Computed values

Calculations on Hf₀.₅Zr₀.₅O₂ in the tetragonal P42/nmc structure with Dy replacing 18.8% of the cations, charge-balanced by vacancies on 4.69% of the O sites (stress-free, one quasi-random Hf13Zr13Dy6O61 cell) with GGA-PBEsol (remark: the same calculation in r2SCAN+rVV10 missed its lab check; the tetragonal cell is distorted, and is tetragonal only on average; nearer to cubic than to tetragonal) yield a mean static k value at fixed strain of 31.1, a lowest principal static κ at fixed strain of 28.0, an intermediate principal static dielectric constant (strain-clamped) of 28.5 and a greatest principal value of the static relative permittivity tensor at zero strain change of 36.9.
With r²SCAN+rVV10, we obtain for tetragonal P42/nmc HfO₂ with Ti substituting 12.5% of the cations (clamped to the polar phase's (001) plane at 0% biaxial strain, in its own lowest orientation, one quasi-random Hf28Ti4O64 cell) (remark: this method missed its lab check; the tetragonal cell is distorted, and is tetragonal only on average) a mean static k value at fixed strain of 39.9, an out-of-plane static permittivity at fixed strain, fourfold axis in plane of 51.8, a lowest principal static κ at fixed strain of 18.6, an intermediate principal static dielectric constant (strain-clamped) of 46.1 and a greatest principal value of the static relative permittivity tensor at zero strain change of 54.8.
With r²SCAN+rVV10, we obtain for Hf₀.₂₅Zr₀.₇₅O₂ in the polar orthorhombic phase (space group Pca2_1, No. 29) with uncompensated V_O on 3.12% of O sites (stress-free, one quasi-random Zr24Hf8O62 cell) (remark: not checked against measurements) a mean static k value at fixed strain of 24.0, an average ion-clamped dielectric constant ε∞ of 5.41, a static dielectric tensor component ε11 at fixed strain, with 1 along the long axis a of 21.1, a clamped static relative permittivity along b of 25.7 and a low-frequency dielectric constant along [001], the polar axis, at constant strain of 25.2.
Calculations on Hf₀.₅Zr₀.₅O₂ in the tetragonal P42/nmc structure with Ca replacing 3.12% of the cations, charge-balanced by vacancies on 1.56% of the O sites (clamped to the polar phase's (111) plane at -2% biaxial strain, in its own lowest orientation, one quasi-random Zr16Hf15CaO63 cell) with GGA-PBEsol (remark: the same calculation in r2SCAN+rVV10 missed its lab check; the tetragonal cell is distorted, and is tetragonal only on average) yield a mean static k value at fixed strain of 29.2, a static relative permittivity perpendicular to the film plane, strain held fixed, 4-fold axis inclined about 55° to the normal of 29.9, a lowest principal static κ at fixed strain of 22.9, an intermediate principal static dielectric constant (strain-clamped) of 31.4 and a greatest principal value of the static relative permittivity tensor at zero strain change of 33.2.
Calculations on La/F co-substituted anatase TiO₂ with 1 La on the Ti sublattice and 1 F on the O sublattice per 8 f.u. (lowest arrangement found, stress-free, space group P1, the ideal anatase cell's axes a ≤ b, single domain at 0 K and fixed strain) with GGA-PBEsol (remark: the same calculation in r2SCAN+rVV10 missed its lab check; a very soft mode makes the permittivity uncertain along one axis; functionals give different space groups; the cell is polar, so this may be a frozen ferroelectric's response) yield an orientationally averaged static dielectric constant of 71.3, a total (electronic + ionic) dielectric constant along a of 39.5, an εb(0) of 144 and a static dielectric constant along c of 30.3.
With LDA, we obtain for Mg-doped m-ZrO₂ (P21/c), 3.12 cat% Mg, with 1.56% compensating O vacancies (clamped to the polar phase's (111) plane at +2% biaxial strain, in its own lowest orientation, one quasi-random Zr31MgO63 cell) (remark: not checked against measurements) a mean static k value at fixed strain of 20.6, a static permittivity normal to the film at fixed strain, with its long axis at about 55° to the film's normal, its twofold axis at about 55° to the film's normal and the normal within its obtuse angle of 20.9, an average ion-clamped dielectric constant ε∞ of 5.37, a lowest principal static κ at fixed strain of 18.3, an intermediate principal static dielectric constant (strain-clamped) of 21.4 and a greatest principal value of the static relative permittivity tensor at zero strain change of 22.0.
Calculations on In-Ta co-doped m-Hf₀.₅Zr₀.₅O₂ (P21/c), 3.12 cat% In and 3.12 cat% Ta (stress-free, one quasi-random Hf15Zr15InTaO64 cell) with GGA-PBEsol yield a mean static k value at fixed strain of 19.6, a lowest principal static κ at fixed strain of 16.1, an intermediate principal static dielectric constant (strain-clamped) of 20.4 and a greatest principal value of the static relative permittivity tensor at zero strain change of 22.4.
Calculations on rutile-structured TiO₂ with Ti-site Hf substitution (1 in 8 f.u.) (stress-free, space group C2/m, the ideal rutile cell's axes a ≤ b, single domain at 0 K and fixed strain) with GGA-PBEsol (remark: the same calculation in r2SCAN+rVV10 missed its lab check; undoped rutile TiO2 comes out much too soft) yield an orientationally averaged static dielectric constant of 243, a total (electronic + ionic) dielectric constant along a of 206, an εb(0) of 206 and a static dielectric constant along c of 318.
Calculations on N-substituted m-phase HfO₂ (P21/c) with an anion-site N fraction of 3.12% and a compensating O-vacancy fraction of 1.56% (clamped to the polar phase's (111) plane at +2% biaxial strain, in its own lowest orientation, Hf32O61N2 cell) with r²SCAN (remark: not checked against measurements) yield a mean static k value at fixed strain of 18.6, a static permittivity normal to the film at fixed strain, with its long axis at about 55° to the film's normal, its twofold axis at about 55° to the film's normal and the normal within its obtuse angle of 19.2, an average ion-clamped dielectric constant ε∞ of 4.74, a lowest principal static κ at fixed strain of 15.5, an intermediate principal static dielectric constant (strain-clamped) of 19.6 and a greatest principal value of the static relative permittivity tensor at zero strain change of 20.6.
With GGA-PBEsol, we obtain for ZrO₂ in the tetragonal P42/nmc structure with Er replacing 18.8% of the cations, charge-balanced by vacancies on 4.69% of the O sites (stress-free, one quasi-random Zr26Er6O61 cell) (remark: the same calculation in r2SCAN+rVV10 missed its lab check; the tetragonal cell is distorted, and is tetragonal only on average; nearer to cubic than to tetragonal) a mean static k value at fixed strain of 35.1, a lowest principal static κ at fixed strain of 32.7, an intermediate principal static dielectric constant (strain-clamped) of 35.3 and a greatest principal value of the static relative permittivity tensor at zero strain change of 37.3.
With GGA-PBEsol, we obtain for La-doped m-Hf₀.₅Zr₀.₅O₂ (P21/c), 6.25 cat% La, with 1.56% compensating O vacancies (clamped to the polar phase's (001) plane at -2% biaxial strain, in its own lowest orientation, one quasi-random Hf15Zr15La2O63 cell) (remark: not checked against measurements) a mean static k value at fixed strain of 19.2, a static permittivity normal to the film at fixed strain, with its long axis along the film's normal and its twofold axis in the film's plane of 16.7, an average ion-clamped dielectric constant ε∞ of 5.16, a lowest principal static κ at fixed strain of 16.4, an intermediate principal static dielectric constant (strain-clamped) of 20.2 and a greatest principal value of the static relative permittivity tensor at zero strain change of 21.1.
Calculations on polar orthorhombic (Pca21) ZrO2 with Sr on 3.12% of the cation sites and compensating vacancies on 1.56% of the O sites ((111) film at -1% biaxial strain, one quasi-random Zr31SrO63 cell) with LDA (remark: not checked against measurements) yield a mean static k value at fixed strain of 24.2, a through-thickness static dielectric constant at fixed strain of 25.1, an average ion-clamped dielectric constant ε∞ of 5.43, a static dielectric tensor component ε11 at fixed strain, with 1 along the long axis a of 20.8, a clamped static relative permittivity along b of 25.3 and a low-frequency dielectric constant along [001], the polar axis, at constant strain of 26.6.
With LDA, we obtain for PbTiO₃ in its perovskite form ((001) film at +1% biaxial strain, space group Amm2, pseudocubic axes a ≤ b, single domain at 0 K and fixed strain) (remark: the same calculation in r2SCAN+rVV10 missed its lab check; the cell is polar, so this may be a frozen ferroelectric's response) an orientationally averaged static dielectric constant of 256, a static dielectric constant εs normal to the film plane of 265, a total (electronic + ionic) dielectric constant along a of 252, an εb(0) of 252 and a static dielectric constant along c of 265.
Calculations on tetragonal P42/nmc ZrO₂ with Si substituting 9.38% of the cations (stress-free, one quasi-random Zr29Si3O64 cell) with r²SCAN (remark: the same calculation in r2SCAN+rVV10 missed its lab check; the tetragonal cell is distorted, and is tetragonal only on average; the cell is held, and may deform if free) yield a mean static k value at fixed strain of 36.5, a lowest principal static κ at fixed strain of 19.1, an intermediate principal static dielectric constant (strain-clamped) of 39.1 and a greatest principal value of the static relative permittivity tensor at zero strain change of 51.4.
Calculations on rutile-type TiO₂ ((001) film strained 50% of the way to the lattice of MoO2, space group I-4, the ideal rutile cell's axes a ≤ b, single domain at 0 K and fixed strain) with GGA-PBEsol (remark: the same calculation in r2SCAN+rVV10 missed its lab check; undoped rutile TiO2 comes out much too soft) yield an orientationally averaged static dielectric constant of 149, a static dielectric constant εs normal to the film plane of 234, a total (electronic + ionic) dielectric constant along a of 106, an εb(0) of 106 and a static dielectric constant along c of 234.
With r²SCAN+rVV10, we obtain for Gd-doped m-ZrO₂ (P21/c), 6.25 cat% Gd, with 1.56% compensating O vacancies (clamped to the polar phase's (001) plane at +2% biaxial strain, in its own lowest orientation, one quasi-random Zr30Gd2O63 cell) (remark: not checked against measurements) a mean static k value at fixed strain of 19.4, a clamped out-of-plane static permittivity, with the long and twofold axes both in the film plane of 21.7, an average ion-clamped dielectric constant ε∞ of 4.78, a lowest principal static κ at fixed strain of 16.6, an intermediate principal static dielectric constant (strain-clamped) of 19.8 and a greatest principal value of the static relative permittivity tensor at zero strain change of 21.7.
Calculations on NaTaO₃ in its perovskite form ((001) film at +1% biaxial strain, space group P21/m, pseudocubic axes a ≤ b, single domain at 0 K and fixed strain) with GGA-PBEsol (remark: the same calculation in r2SCAN+rVV10 missed its lab check; a very soft mode makes the permittivity uncertain normal to the film; the soft mode is very sensitive to the pseudopotentials) yield an orientationally averaged static dielectric constant of 720, a static dielectric constant εs normal to the film plane of 144, a total (electronic + ionic) dielectric constant along a of 510, an εb(0) of 1500 and a static dielectric constant along c of 145.
With r²SCAN, we obtain for ZrO₂ in the tetragonal P42/nmc structure with Ga replacing 6.25% of the cations, charge-balanced by vacancies on 1.56% of the O sites (clamped to the polar phase's (001) plane at -2% biaxial strain, in its own lowest orientation, one quasi-random Zr30Ga2O63 cell) (remark: the same calculation in r2SCAN+rVV10 missed its lab check) a mean static k value at fixed strain of 37.3, an out-of-plane static permittivity at fixed strain, fourfold axis in plane of 49.1, a lowest principal static κ at fixed strain of 19.1, an intermediate principal static dielectric constant (strain-clamped) of 43.7 and a greatest principal value of the static relative permittivity tensor at zero strain change of 49.2.
With GGA-PBEsol, we obtain for P42/nmc HfO₂ containing 6.25 cation% Sn and non-compensating O vacancies on 1.56% of the O sublattice (stress-free, one quasi-random Hf30Sn2O63 cell) (remark: the same calculation in r2SCAN+rVV10 missed its lab check; the tetragonal cell is distorted, and is tetragonal only on average) a mean static k value at fixed strain of 37.2, a lowest principal static κ at fixed strain of 20.6, an intermediate principal static dielectric constant (strain-clamped) of 43.6 and a greatest principal value of the static relative permittivity tensor at zero strain change of 47.4.
With LDA, we obtain for Hf₀.₅Zr₀.₅O₂ in the tetragonal P42/nmc structure with Ba replacing 3.12% of the cations, charge-balanced by vacancies on 1.56% of the O sites (clamped to the polar phase's (001) plane at -1% biaxial strain, in its own lowest orientation, one quasi-random Zr16Hf15BaO63 cell) (remark: the same calculation in r2SCAN+rVV10 missed its lab check; the tetragonal cell is distorted, and is tetragonal only on average) a mean static k value at fixed strain of 33.7, an out-of-plane static permittivity at fixed strain, fourfold axis in plane of 31.7, a lowest principal static κ at fixed strain of 28.1, an intermediate principal static dielectric constant (strain-clamped) of 32.8 and a greatest principal value of the static relative permittivity tensor at zero strain change of 40.2.
With HSE, we obtain for monoclinic (P21/c) ZrO2 with Zn on 3.12% of the cation sites and compensating vacancies on 1.56% of the O sites (stress-free, one quasi-random Zr31ZnO63 cell) a mean static k value at fixed strain of 19.2, a lowest principal static κ at fixed strain of 16.4, an intermediate principal static dielectric constant (strain-clamped) of 19.9 and a greatest principal value of the static relative permittivity tensor at zero strain change of 21.2.
Calculations on the P21/c monoclinic phase of ZrO₂ with Ti dopants occupying 9.38% of cation sites (stress-free, one quasi-random Zr29Ti3O64 cell) with HSE yield a mean static k value at fixed strain of 21.2, a lowest principal static κ at fixed strain of 16.8, an intermediate principal static dielectric constant (strain-clamped) of 21.8 and a greatest principal value of the static relative permittivity tensor at zero strain change of 25.0.
Calculations on polar orthorhombic (Pca21) Hf0.5Zr0.5O2 with Lu on 6.25% of the cation sites and compensating vacancies on 1.56% of the O sites ((001) film at +2% biaxial strain, one quasi-random Hf15Zr15Lu2O63 cell) with r²SCAN+rVV10 (remark: not checked against measurements) yield a mean static k value at fixed strain of 24.8, a through-thickness static dielectric constant at fixed strain of 25.8, an average ion-clamped dielectric constant ε∞ of 4.82, a static dielectric tensor component ε11 at fixed strain, with 1 along the long axis a of 21.0, a clamped static relative permittivity along b of 27.5 and a low-frequency dielectric constant along [001], the polar axis, at constant strain of 25.8.
Calculations on rutile TiO₂ codoped with 2 In_Ti and 1 W_Ti per 8 f.u. (lowest arrangement found, stress-free, space group Imm2, the ideal rutile cell's axes a ≤ b, single domain at 0 K and fixed strain) with LDA (remark: the same calculation in r2SCAN+rVV10 missed its lab check; the cell is polar, so this may be a frozen ferroelectric's response; undoped rutile TiO2 comes out much too soft) yield an orientationally averaged static dielectric constant of 89.3, a total (electronic + ionic) dielectric constant along a of 100, an εb(0) of 100 and a static dielectric constant along c of 66.9.
With GGA-PBEsol, we obtain for Sc- and F-doped o-HfO₂ (Pca2₁), Sc on 12.5% of cation sites and F on 6.25% of anion sites (stress-free, one quasi-random Hf28Sc4O60F4 cell) a mean static k value at fixed strain of 21.2, a static dielectric tensor component ε11 at fixed strain, with 1 along the long axis a of 19.2, a clamped static relative permittivity along b of 22.3 and a low-frequency dielectric constant along [001], the polar axis, at constant strain of 22.2.
With r²SCAN+rVV10 with PBEsol's Born charges and ε∞, we obtain for Ruddlesden-Popper-type Sr₅Ti₄O₁₃ ((001) film at +3% biaxial strain, space group Cmc21, the ideal Ruddlesden-Popper cell's axes a ≤ b, single domain at 0 K and fixed strain) (remark: this method missed its lab check; the cell is polar, so this may be a frozen ferroelectric's response) an orientationally averaged static dielectric constant of 44.1, a static dielectric constant εs normal to the film plane of 29.9, a total (electronic + ionic) dielectric constant along a of 51.3, an εb(0) of 51.3 and a static dielectric constant along c of 29.9.
With r²SCAN, we obtain for the P21/c monoclinic phase of ZrO₂ with Si dopants occupying 6.25% of cation sites (stress-free, one quasi-random Zr30Si2O64 cell) a mean static k value at fixed strain of 19.1, a lowest principal static κ at fixed strain of 16.3, an intermediate principal static dielectric constant (strain-clamped) of 19.5 and a greatest principal value of the static relative permittivity tensor at zero strain change of 21.4.
With GGA-PBEsol, we obtain for ZrO₂ with the tetragonal P42/nmc structure (clamped to the polar phase's (011) plane at -3% biaxial strain, in its own lowest orientation) (remark: the same calculation in r2SCAN+rVV10 missed its lab check) a mean static k value at fixed strain of 35.5, a static relative permittivity perpendicular to the film plane, strain held fixed, 4-fold axis inclined about 45° to the normal of 38.5, a lowest principal static κ at fixed strain of 18.4, an intermediate principal static dielectric constant (strain-clamped) of 38.9 and a greatest principal value of the static relative permittivity tensor at zero strain change of 49.3.
Calculations on tetragonal P42/nmc HfO₂ with Si substituting 3.12% of the cations (stress-free, one quasi-random Hf31SiO64 cell) with r²SCAN+rVV10 (remark: this method missed its lab check; the cell is held, and may deform if free; functionals disagree widely) yield a mean static k value at fixed strain of 67.8, a lowest principal static κ at fixed strain of 18.1, an intermediate principal static dielectric constant (strain-clamped) of 91.2 and a greatest principal value of the static relative permittivity tensor at zero strain change of 94.1.
Calculations on polar orthorhombic (Pca21) HfO2 with Er on 12.5% of the cation sites and compensating vacancies on 3.12% of the O sites (stress-free, one quasi-random Hf28Er4O62 cell) with r²SCAN+rVV10 yield a mean static k value at fixed strain of 21.9, a static dielectric tensor component ε11 at fixed strain, with 1 along the long axis a of 19.0, a clamped static relative permittivity along b of 22.0 and a low-frequency dielectric constant along [001], the polar axis, at constant strain of 24.7.
With r²SCAN+rVV10 with PBEsol's Born charges and ε∞, we obtain for a perovskite SrTiO₃/CaZrO₃ (111) superlattice (1 and 1 cation planes in turn, stress-free, space group Pc, pseudocubic axes a ≤ b ≤ c, single domain at 0 K and fixed strain) (remark: this method missed its lab check; the cell is polar, so this may be a frozen ferroelectric's response; omits the quantum motion that keeps real SrTiO3 non-polar) an orientationally averaged static dielectric constant of 58.4, an out-of-plane static dielectric constant of 56.7, a total (electronic + ionic) dielectric constant along a of 62.6, an εb(0) of 56.3 and a static dielectric constant along c of 56.3.
With HSE, we obtain for polar orthorhombic (Pca2_1) HfO₂, Gd on 6.25% of cation sites, Ce on 3.12% of cation sites, compensating O vacancies on 1.56% of O sites (stress-free, one quasi-random Hf29Gd2CeO63 cell) a mean static k value at fixed strain of 21.8, a static dielectric tensor component ε11 at fixed strain, with 1 along the long axis a of 19.1, a clamped static relative permittivity along b of 23.0 and a low-frequency dielectric constant along [001], the polar axis, at constant strain of 23.2.